DFT results

r²SCAN+U gives Sr₃VSi₂O₈ in P3̄m1 a principal component of the electric field gradient at the vanadium site of -0.83 ×10²¹ V/m², an asymmetry parameter η of the V EFG tensor of 0.01, an absolute value of the nuclear quadrupole coupling constant of vanadium of 1.04 MHz, a highest-frequency V NQR line of 0.224 MHz, a principal component of the electric field gradient at the silicon site of -2.99 ×10²¹ V/m² and an asymmetry parameter η of the Si EFG tensor of 0.00.
r²SCAN+rVV10 gives FrYbTe₂ in R3̄m an average volume of francium atoms by Bader partitioning of 44.1 Å^3, an average volume of ytterbium atoms by Bader partitioning of 17.1 Å^3 and an average volume of tellurium atoms by Bader partitioning of 48.5 Å^3.
r²SCAN+rVV10 predicts that CaSeO₄·2H₂O in C2/c has a stiffness matrix element C44 of 13.9 GPa, a stiffness matrix element C55 of 21.8 GPa, a stiffness matrix element C66 of 10.1 GPa, a stiffness matrix element C15 of -6.3 GPa, a stiffness matrix element C25 of -6.3 GPa and a stiffness matrix element C35 of -9.1 GPa.
r²SCAN gives Sr₂PdIn₇ in P4̄m2 an intensity reflection coefficient at 450 nm of 62 %, an intensity reflection coefficient at 550 nm of 61 %, an intensity reflection coefficient at 633 nm of 61 % and an intensity reflection coefficient at 650 nm of 60 %.